[PBEsol] O6 Te1 W1 (space group R-3), 1 + 1 superlattice: V/N = 12.3 Å³/atom
[PBE] AlInGaSb3 (space group Pmn21), 2 + 2 superlattice: V/N = 32.2 Å³/atom
[HSEsol] Pb1 Sb2 Te4, atomically thin sheet: conduction band minimum below the vacuum level = 4.37 eV
[HSE06@PBE] CuPt-ordered GaP0.5As0.5 (space group R3m): calculated E_gap = 1.81 eV [experiment: GaP0.5As0.5 (alloy, F-43m): band gap 2.05 eV]
[PET-OMat-S (machine-learned potential)] Ti4Ta2AlCrC4 (space group P-6m2), 1 + 1 superlattice: ΔHf = -0.63 eV/atom
[GFN1-xTB (tight binding)] Al2 Ga1 In1 P4 (space group R3m), 2 + 2 superlattice: V/N = 22.7 Å³/atom
[PBE] Mn2Pt3Ni3 (space group Pmmm): net magnetic moment μ = 1.15 μB/atom
[PBE] B6 Fe4 Ni1 Pt1 (space group C2/m), 2 + 2 superlattice: net magnetic moment μ = 0.24 μB/atom
[SCAN] BSb (boron antimonide), atomically thin sheet, two layers, parallel, Sb over Sb (remark: doubtful): work function Φ = 4.42 eV
[optB88-vdW] Ge1 S3 Se1 Sn1 (space group P3m1), 2 + 2 superlattice: V/N = 22.9 Å³/atom
[PBE] S2 Se2 Sn1 Zr1 (space group P222_1), 2 + 2 superlattice: effective mass of electrons = 0.59 m_e
[PBEsol] Pb1 S1 Se1 Sn1 (space group P3m1), 4 + 4 superlattice: V/N = 26.8 Å³/atom
[PBEsol] ordered ZnSe0.5Te0.5 (space group P3m1): calculated E_gap = 0.49 eV [experiment: ZnSe0.5Te0.5 (alloy, F-43m): band gap 2.12 eV]
[rVV10] I1 Lu1 P1 Tl1, atomically thin sheet: calculated minimum direct energy gap = 2.739 eV
[r²SCAN] Al1 C1 Nb1 W1 (space group P6_3mc): V/N = 13.8 Å³/atom
[SCAN] GeC (germanium carbide), atomically thin sheet (remark: doubtful: it includes the strain energy of another functional's geometry): ΔHf = 0.91 eV/atom
[PBE+D3(BJ)] CdI2 (cadmium diiodide), atomically thin sheet, two layers, turned 180°, I over a deeper I: conduction band minimum below the vacuum level = 3.94 eV
[PBE+D3(BJ)] Bi1 Sb1 Se2 Te1, atomically thin sheet, two layers, parallel, Se over Te: conduction band minimum below the vacuum level = 4.73 eV
[PBEsol] B2 Fe1 Pt1 (space group Pmc2_1): density = 12.45 g cm⁻³, mean distance to the closest neighbouring atom = 1.983 angstrom, a-axis lattice constant = 3.182 angstrom, unit cell dimension b = 4.110 angstrom, cell length c = 5.561 angstrom, mean separation ⟨d⟩ between platinum and its 7 closest neighbors = 2.265 angstrom
[LDA] Sc2 Se1 Te2, atomically thin sheet, two layers, turned 180°, Te over Se (remark: doubtful): VBM depth below vacuum = 5.63 eV
[HSE03] TiS2 (titanium disulphide), atomically thin sheet: calculated minimum direct energy gap = 0.955 eV
[HSE06] Al2AsP (space group P3m1), 1 + 1 superlattice: calculated E_gap = 2.45 eV
[PET-OMat-S (machine-learned potential)] Ca1 Fe2 O4 Sr1 (space group P4/mmm), 2 + 2 superlattice: V/N = 13.6 Å³/atom
[r2SCAN+rVV10] WSe2, sheet: conduction band minimum below the vacuum level = 3.57 eV
[PET-OMAD-S (machine-learned potential)] ordered Hf0.5Zr0.5N (space group C2/m): ΔHf = -1.96 eV/atom
[RPBE] Ir1 Ni1 (space group P4/mmm), 1 + 1 superlattice: density of states within about 0.4 eV of the Fermi energy = 1.501 states/eV per atom, intraband plasma frequency ωp (isotropic average) = 7.002 eV, basal-plane Drude plasma energy ħω_p = 7.257 eV, Drude plasma frequency for light polarized along c = 6.462 eV, mean ρ0 × λ over crystal directions = 4.910 10⁻¹⁶ Ω m², ρλ figure of merit for basal-plane transport = 4.719 10⁻¹⁶ Ω m²
[PBE+D3(BJ)] In1 S1 Sc1 Te2, atomically thin sheet: a-axis lattice constant = 4.044 angstrom, mean distance to the closest neighbouring atom = 2.751 angstrom, z_max − z_min of the atomic positions = 6.562 angstrom
[PBE] Hf1 Se1 Te1, atomically thin sheet, two layers, parallel, Te over Se: density of states within about 0.2 eV of the Fermi energy = 0.212 states/eV per atom
[revPBE+D3(BJ)] ordered LiBr0.5Cl0.5 (space group R-3m), 4 + 4 superlattice: V/N = 17.5 Å³/atom
[PET-OMat-S (machine-learned potential)] C1 N2 Nb4 (space group I-4m2): bulk modulus = 249 GPa
[PBEsol] Ba1 O6 Pb1 Ti2 (space group Pmc2_1), 2 + 2 superlattice: mean separation ⟨d⟩ between lead and its 12 closest neighbors = 2.819 angstrom
[LDA] Al4 Co1 Ni3 Si4 (space group Cm), 2 + 2 superlattice: density of states within about 0.4 eV of the Fermi energy = 0.374 states/eV per atom